Crystal, Case, Method, Remark, Result
"amorphous Si3N4, surface groups: 4.3 NH2/nm² + 4.3 NH/nm²", "reaction N-H* + HfCl4 → N-HfCl3* + HCl at a full inhibitor layer of methanesulfonic acid (bound by MeSO3H + NH2* → CH3SO3* + NH3; 3.4 per nm²), less one molecule per cell,, A = 1.16 nm² per cell", r2SCAN+rVV10, an unconfirmed saddle; one patch of a glass that a learned potential made; the slab has a lower form, r‡(Hf–N) for the reacting atoms 2.21 Å; shorter of the two N-H distances involved in the reaction at the transition state 1.49 Å; max of the two reacting N-H distances at the TS 4.00 Å; r‡(Hf–Cl) for the reacting atoms 3.84 Å; r‡(H–Cl) for the reacting atoms 1.50 Å
OH-terminated amorphous SiO2 (4.1 OH nm⁻²), "reaction [C2H2N3]* + HfCl4 → Cl* + [C2H2N3]HfCl3 at a full inhibitor layer of 1,2,4-triazole (bound by triazole + OH* → C2H2N3* + H2O; 3.4 per nm²), less one molecule per cell,, A = 1.45 nm² per cell", r2SCAN+rVV10, one patch of a glass that a learned potential made; the slab has a lower form, r‡(Hf–N) for the reacting atoms 2.40 Å; r‡(Cl–Si) for the reacting atoms 2.13 Å; r‡(Hf–Cl) for the reacting atoms 2.73 Å; r‡(N–Si) for the reacting atoms 2.65 Å
clean tungsten (110) surface, "reaction Hf(NMe2)4 → Hf(NMe2)3* + NMe2* (Hf(NMe2)4 = tetrakis(dimethylamido)hafnium) at a full inhibitor layer of bis(dimethylamino)dimethylsilane (bound by SiMe2(NMe2)2 → SiC4H12N* + C2H6N*; 1.3 per nm²), A = 1.48 nm² per cell", r2SCAN+rVV10, "an unconfirmed saddle; the inhibitors move aside, over an unknown barrier", r‡(Hf–N) for the reacting atoms 2.63 Å; r‡(N–W) for the reacting atoms 2.38 Å
bare Ru(0001), "reaction Hf(NMe2)4 → Hf(NMe2)3* + NMe2* (Hf(NMe2)4 = tetrakis(dimethylamido)hafnium) at a full inhibitor layer of hexamethyldisilazane (bound by SiMe3(NHSiMe3) → Si2C6H18N* + ½ H2; 1.9 per nm²), 1.57 nm² cell", r2SCAN+rVV10, "an unconfirmed saddle; the inhibitors move aside, over an unknown barrier", r‡(Hf–N) for the reacting atoms 3.49 Å; r‡(N–Ru) for the reacting atoms 2.06 Å
clean copper (111) surface, "reaction Hf(NMe2)4 → Hf(NMe2)3* + NMe2* (Hf(NMe2)4 = tetrakis(dimethylamido)hafnium) at a full inhibitor layer of iodoethane (bound by EtI → C2H5* + I*; 2.7 per nm²), A = 1.48 nm² per cell", r2SCAN+rVV10, "an unconfirmed saddle; the inhibitors move aside, over an unknown barrier", r‡(Hf–N) for the reacting atoms 2.97 Å; r‡(N–Cu) for the reacting atoms 2.04 Å